α-cristobalite SiO2(101) with 4.9 single silanols per nm², band of the O-H stretch of weakly hydrogen-bonded OH bonded to Si (the lower in wavenumber of 2 such; 2 modes per cell) at the reacting site before the step O-H* + SiMe3(NEt2) → O-SiMe2(NEt2)* + CH4, 1.6 nm² cell; rev-vdW-DF2 (remark: not checked against measurements); infrared intensity (per cell, field normal to the surface): 33 km/mol